We ran DFT (r2SCAN) on Ba2YScO5 (Cmc21) and found that its electron effective mass m* is 0.71 m0. We ran DFT (r2SCAN) on Al2MnSeS3 (P1) and found that its electron effective mass m* is 1.70 m0. When C6H4BrHgNO2 (C2/c) is calculated with r²SCAN+rVV10, the electron effective mass m* is 1.10 m0. When C6H7O3F (P1) is calculated with r²SCAN+rVV10, the electron effective mass m* is 2.00 m0.